formula; symmetry; system; functional; result
ThSi2-type yttrium disilicide; -; As atom occupying a Si lattice site, 1 in 20; r2SCAN+SOC; density of states N(E) averaged over approximately EF ± 0.4 eV 0.408 states/eV per atom
Ge11 Sn1; Pm; neutral missing Ge atom (site 5 of 11), 24-atom cell; SCAN; density of states N(E) averaged over approximately EF ± 0.4 eV 0.175 states/eV per atom
Hf2 Te6 Ti1; R3̄; neutral Cu in an interstitial position, 36-atom cell; HSE06+D3(BJ); density of states N(E) averaged over approximately EF ± 0.4 eV 0.280 states/eV per atom
Al1 Ga1 Ti12 Zn2; Fm3̄; -; LDA; density of states N(E) averaged over approximately EF ± 0.4 eV 1.225 states/eV per atom
Al2 Cr1 Mn1 Rh4; P4/mmm; -; PBEsol; "density of states N(E) averaged over approximately EF ± 0.4 eV 0.641 states/eV per atom; spin polarisation of the electronic states near the Fermi level 79.35 %; max. atomic spin moment ms 3.584 μ_B"
Nb3 S4; P6₃/m; P atom occupying a S lattice site (6-fold site), 1 in 16; BEEF-vdW; density of states N(E) averaged over approximately EF ± 0.4 eV 0.430 states/eV per atom
Ba2 Nb5 O9; P4/mmm; Rb atom occupying a Ba lattice site, 1 in 4; mBEEF; density of states N(E) averaged over approximately EF ± 0.4 eV 0.183 states/eV per atom
Al4 Ni1 Si2 Y2; I4/mmm; -; r2SCAN; density of states N(E) averaged over approximately EF ± 0.4 eV 0.307 states/eV per atom
TaNiSi; P-62m; As substituting for Si (next to 3 Ni and 6 Ta), 16.7% As; PBEsol; density of states N(E) averaged over approximately EF ± 0.4 eV 0.701 states/eV per atom
Pt12 Ta1 Y3; P4/mmm; neutral missing Y atom (site 1 of 2), 32-atom cell; HSE06; density of states N(E) averaged over approximately EF ± 0.4 eV 0.463 states/eV per atom
C8 Nb3 Ti5; R3m; B atom occupying a C lattice site (site 2 of 8), 12.5% B; PBEsol; density of states N(E) averaged over approximately EF ± 0.4 eV 0.269 states/eV per atom
Se3 Sn3 Te1; P2₁/m; -; r2SCAN; density of states N(E) averaged over approximately EF ± 0.4 eV 0.343 states/eV per atom
Ga1 Ru4 Y5; P4/mmm; neutral missing Y atom (8-fold site), 40-atom cell; r2SCAN+SOC; density of states N(E) averaged over approximately EF ± 0.4 eV 0.775 states/eV per atom
C1 Ni3 Zn1; Pm3̄m; -; r2SCAN+rVV10; density of states N(E) averaged over approximately EF ± 0.4 eV 0.680 states/eV per atom
Al2 Cu1 Ni1 Ru2; P4mm; neutral Ni on the Cu site, 24-atom cell; r2SCAN; density of states N(E) averaged over approximately EF ± 0.4 eV 0.881 states/eV per atom
Sc3Co2In4; P-6; Mn substituting for Co (6-fold site), 1 in 6; r2SCAN; "density of states N(E) averaged over approximately EF ± 0.4 eV 0.461 states/eV per atom; spin polarisation of the electronic states near the Fermi level -22.54 %; total spin magnetic moment of the cell 6.372 μ_B; max. atomic spin moment ms 4.002 μ_B"
Pt9 Sn2 Zn1; P4/mmm; -; rev-vdW-DF2; density of states N(E) averaged over approximately EF ± 0.4 eV 0.538 states/eV per atom
Ta4GaGeC2; Amm2; -; PBEsol; density of states N(E) averaged over approximately EF ± 0.4 eV 0.386 states/eV per atom
Ba2 Pd1 Rh3 Sb4; P4̄m2; -; rMS-RPBEl; density of states N(E) averaged over approximately EF ± 0.4 eV 0.624 states/eV per atom
As3 Nb5 P5 Ta3; P1; -; HSE06; density of states N(E) averaged over approximately EF ± 0.4 eV 0.140 states/eV per atom
Au1 Se5 Y6; C2/m; P atom occupying a Se lattice site (site 3 of 3), 20% P; r2SCAN+SOC; density of states N(E) averaged over approximately EF ± 0.4 eV 0.402 states/eV per atom
Si1 Ta3; P1; Nb atom occupying a Ta lattice site (4-fold site), 1 in 24; BEEF-vdW; density of states N(E) averaged over approximately EF ± 0.4 eV 0.667 states/eV per atom
B1 C1 Rh1 Y1; P4/nmm; -; rMS-RPBEl; density of states N(E) averaged over approximately EF ± 0.4 eV 0.448 states/eV per atom
Ba1 Cu1 Sn1; P6₃/mmc; Au atom occupying a Cu lattice site, 1 in 8; HSE06; density of states N(E) averaged over approximately EF ± 0.4 eV 0.569 states/eV per atom